When an O atom (neighbours In at 2.13 Å (which has 4 O), In at 2.13 Å (5 O), Zn at 2.17 Å (4 O), In at 2.27 Å (5 O); 2.28 Å from the defect) at an O vacancy (charge +2; the missing O was bonded to 3 In and 1 Ga; nearest metals In at 2.4 Å, In at 2.6 Å, Ga at 2.7 Å, In at 3.0 Å and Zn at 3.6 Å) in amorphous InGaZnO4 of low density (4.75 g/cm³) is calculated with r2SCAN (remark: such values missed their lab check; a learned potential made the glass; the structure isn't a minimum in HSE06; includes a lasting rearrangement of the glass), the C_Q (e²qQ/h) of ¹⁷O is 2.61 MHz and the electric-field-gradient (EFG) asymmetry η is 0.74.